DFT results

TaCaN₂ (No. 62) by r2SCAN → density 8.09 g/cm³, energy above competing phases 61 meV/atom, cohesive energy 6.29 eV/atom, states at Fermi level 0.26 per eV per atom
CdSr₂S₃ (No. 62) by r2SCAN+rVV10 → density 4.24 g/cm³, energy above competing phases 48 meV/atom, cohesive energy 4.27 eV/atom
Ta₅₅Sb₈Se₁₀ (No. 5) by r2SCAN → density 13.85 g/cm³, energy above competing phases 128 meV/atom, cohesive energy 6.80 eV/atom, states at Fermi level 0.54 per eV per atom
InRh₂Hf₂ (No. 127) by r2SCAN → density 12.27 g/cm³, energy above competing phases 27 meV/atom, cohesive energy 5.98 eV/atom, states at Fermi level 0.55 per eV per atom
ZrCeSr₂O₆ (No. 146) by r2SCAN → density 5.26 g/cm³, energy above competing phases 62 meV/atom, cohesive energy 6.49 eV/atom
AlInAu₂Th (No. 62), no spin by r2SCAN → density 11.87 g/cm³, cohesive energy 4.40 eV/atom, states at Fermi level 0.214 per eV per atom
Th7ZrN8H8 (F-43m) by r2SCAN → density 9.02 g/cm³, energy above competing phases 32 meV/atom, cohesive energy 5.76 eV/atom
Ta₃TeBr₇ (No. 156) by vdW-DF3-opt2 → density 6.90 g/cm³, energy above competing phases -10 meV/atom
La₂SiO₄Te (No. 57) by r2SCAN+rVV10 → density 6.19 g/cm³, energy above competing phases -40 meV/atom, cohesive energy 6.69 eV/atom
VZrN (No. 129) by r2SCAN → density 6.78 g/cm³, energy above competing phases -54 meV/atom, cohesive energy 6.41 eV/atom, states at Fermi level 0.35 per eV per atom
Ta₃TiS₆ (No. 182) by r2SCAN+rVV10 → density 7.31 g/cm³, energy above competing phases 73 meV/atom, cohesive energy 6.20 eV/atom, states at Fermi level 0.15 per eV per atom
NiSrO₂ (No. 63) by r2SCAN → density 5.36 g/cm³, cohesive energy 5.08 eV/atom